First-principles data

[PBEsol+D3] TeSbCl in P3m1, no. 156 (remark: doubtful: it relaxed to a cell whose proportions differ from the given one's by over 8%): ΔH_f = -0.6 eV per atom
[r2SCAN] LaY2Co4Ga2 in C2/m: ΔH_f = -0.3 eV per atom
[PET-OMat-S (machine-learned potential)] MgIn2S3 in P-3m1, no. 164: ΔH_f = -0.7 eV per atom
[HSE06] Ta4Mo2C3 in P3m1, no. 156: ΔH_f = -0.6 eV per atom
[r²SCAN+rVV10] MnFe2PdCo2 in P4mm (remark: doubtful: it relaxed to a cell whose proportions differ from the given one's by over 8%): ΔH_f = -0.2 eV per atom
[PBEsol] LaAu3O4 in Pm-3n: ΔH_f = -1.0 eV per atom
[r2SCAN] Tl2CdPbS4 in P4/nbm, no. 125: ΔH_f = -0.4 eV per atom
[rMS-RPBEl] TiTaMo4 in Cmmm, no. 65 (remark: doubtful: it includes the strain energy of another functional's geometry): ΔH_f = -0.2 eV per atom
[HSE06] Ti8Ru3Cu5 in P4mm: ΔH_f = -0.2 eV per atom
[PBEsol] GaAl7P2As6 in Pm, no. 6: ΔH_f = -0.4 eV per atom
[PBEsol] Sc2IrCo in P4/mmm, no. 123: ΔH_f = -0.7 eV per atom
[rVV10] VWMoSe6 in P3m1, no. 156: ΔH_f = -0.6 eV per atom